DFT results

According to r2SCAN meta-GGA, TiPt8 [I4/mmm] has a bulk modulus K of 266 GPa.
According to r2SCAN meta-GGA, Ba2Zn3GaSn4 [P-4m2] has a bulk modulus K of 50 GPa.
According to r2SCAN+U, spiroffite (Mn2Te3O8) has a bulk modulus K of 44 GPa.
According to r2SCAN meta-GGA, Zn4OF6 [P63mc] has a bulk modulus K of 132 GPa.
According to r2SCAN+rVV10, ZrSe2 [R-3m] has a bulk modulus K of 33 GPa.
According to r2SCAN meta-GGA, ordered Ta0.5Nb2.5Ru [I4/mmm] has a bulk modulus K of 219 GPa.
According to r2SCAN meta-GGA, La3PdSi2 [Pnma] has a bulk modulus K of 56 GPa.
At the r2SCAN meta-GGA level, BaRh2GaGe [I4mm] shows a bulk modulus K of 65 GPa.
According to r2SCAN meta-GGA, La3NiSn7 [Amm2] has a bulk modulus K of 63 GPa.
According to r2SCAN meta-GGA, LaAl2Ge2 [P-3m1] has a bulk modulus K of 73 GPa.
According to r2SCAN meta-GGA, Ba2B6O9(OH)4 [P21] has a bulk modulus K of 67 GPa.
According to r2SCAN meta-GGA, La2Cu3AuGe4 [P-4m2] has a bulk modulus K of 102 GPa.